First-principles data

Q: What does r2SCAN+SOC give for barium incorporated on the strontium sublattice (9-fold site) in Sr$_4$Nb$_3$O$_{10}$ (strontium niobium oxide) (I4/mmm, #139) (1 in 8) (remark: doubtful: it includes the strain energy of another functional's geometry)?
A: The energy of substitution is 0.24 eV.

Task: estimate the MS0 result for a free-standing 2D crystal of TeAsCl (P3m1, #156) (1 layer).
Answer: electron effective mass m* 0.17 m_e

Task: estimate the HISS result for the (001) surface plane of MgCo$_4$Ge$_6$ (magnesium cobalt germanide) (I$\bar{4}$2m, #121) (12.9 Å film) (remark: doubtful: it includes the strain energy of another functional's geometry).
Answer: surface energy σ 1.74 J m-2

Task: estimate the HISS result for the (010) surface of ScInN2 (Pmc21) (12.2 Å film).
Answer: calculated electronic band gap 2.68 eV